DFT results

Task: estimate the PET-OMAD-S (machine-learned potential) result for orthorhombic Ti$_{2}$NbAl$_{5}$ (No. 47).
Answer: atomic volume 15.8 Å³ per atom

Task: estimate the MACE-MPA-0 (machine-learned potential) result for tetragonal AgCd$_{2}$GaO$_{4}$ (No. 121).
Answer: atomic volume 15.6 Å³ per atom

Task: estimate the PBEsol result for BeCdGeS3O (P1).
Answer: mean electronic dielectric constant ε$_{∞}$ 5.952 and zero-frequency electronic refractive index (directional average) 2.440

Q: What does OFR2 give for Ni7Ag (Fm-3m)?
A: The net magnetization is 0.50 μB per atom.

Q: What does HSE06 give for BaZnO2 (Cmcm) (-1% biaxial strain in the (010) plane)?
A: The calculated band gap is 3.93 eV.

Q: What does MACE-MPA-0 (machine-learned potential) give for monoclinic MgLa$_{2}$SiO$_{6}$ (No. 12)?
A: The enthalpy of formation is -3.30 eV atom⁻¹.

Q: What does PET-OMat-S (machine-learned potential) give for trigonal SrMoF$_{6}$ (No. 149) (-0.8% biaxial strain parallel to (11$\bar{2}$0)) (remark: without LO-TO splitting)?
A: The highest optical phonon frequency at Γ is 584 cm⁻¹.

Task: estimate the r²SCAN result for tetragonal TaHfMoRh (No. 99) (at the lattice parameters of TaNbMoRh) (remark: doubtful).
Answer: average v$_{F}$ 3.397 10⁵ m/s

Task: estimate the LDA result for ZnPbSn2P3Sb (P1).
Answer: atomic volume 25.9 Å³ per atom

Q: What does PET-OMAD-S (machine-learned potential) give for tetragonal cadmium aluminate (No. 111)?
A: The atomic volume is 13.1 Å³ per atom.

Task: estimate the HSE06 result for monoclinic Cd$_{2}$HgZnTe$_{4}$ (No. 8).
Answer: minimum optical phonon frequency ω$_{min}$ at the Γ point (imaginary modes negative) 27.01 cm⁻¹

Task: estimate the GW (G0W0@HSE06) result for trigonal Cd$_{6}$S$_{4}$SeTe (No. 156).
Answer: calculated direct band gap 0.918 eV

Q: What does PET-MAD-S 1.6 (machine-learned potential) give for TaRh (P2/m)?
A: The minimum optical phonon frequency ω$_{min}$ at the Γ point (imaginary modes negative) is 55.95 cm⁻¹.

Task: estimate the PBEsol result for rhombohedral CaMnF$_{6}$ (No. 148) (under uniaxial strain of -4.5% in the [0001] direction) (remark: doubtful: two programs disagree under PBEsol).
Answer: minimum optical phonon frequency ω$_{min}$ at the Γ point (imaginary modes negative) 68.30 cm⁻¹

Q: What does MACE-MPA-0 (machine-learned potential) give for orthorhombic La$_{3}$P$_{2}$Te (No. 71)?
A: The enthalpy of formation is -1.63 eV atom⁻¹.

Q: What does OFR2 give for In3Sc2Au2Zn (P-4m2)?
A: The calculated band gap is 0.00 eV.

Q: What does PET-MAD-S 1.6 (machine-learned potential) give for cubic V$_{3}$W$_{5}$ (No. 229)?
A: The atomic volume is 15.0 Å³ per atom.

Q: What does HSE06+BSE give for wurtzite BeO (P63mc) (+3.6% shear strain between [0001] and [1-100])?
A: The BSE refractive index at 589 nm is 1.809.
When unstrained BeO (P63mc) is measured, the refractive index is 1.724 (at 589 nm).

Q: What does PBEsol give for In2Ga2AsP2Sb (P2) (at 2 GPa)?
A: The atomic volume is 24.6 Å³ per atom.

Task: estimate the TM result for hexagonal Hf$_{4}$InPC$_{2}$ (No. 187).
Answer: atomic volume 16.1 Å³ per atom

Task: estimate the rev-vdW-DF2 result for cubic MgAuCuSn (No. 216) (at the lattice parameters of MgNiCuSn).
Answer: density of states N(E) averaged over approximately E$_{F}$ ± 0.2 eV 0.248 states/eV per atom and average v$_{F}$ 10.23 10⁵ m/s

Q: What does optB86b-vdW give for rhombohedral TiTa$_{3}$V$_{2}$N$_{6}$ (No. 155) (at the lattice parameters of TiTa$_{3}$Nb$_{2}$N$_{6}$)?
A: The density of states N(E) averaged over approximately E$_{F}$ ± 0.4 eV is 0.394 states/eV per atom.

Task: estimate the r²SCAN result for SiO2 (Ibam) (-1.2% biaxial strain in the (010) plane).
Answer: maximum distance from Si to its first-shell neighbors 1.623 Å and lattice strain Δd/d$_{0}$ of the (010) planes 0.494 %

Q: What does PET-OMat-S (machine-learned potential) give for tetragonal Fe$_{6}$ZnSi (No. 123)?
A: The enthalpy of formation is -0.11 eV atom⁻¹.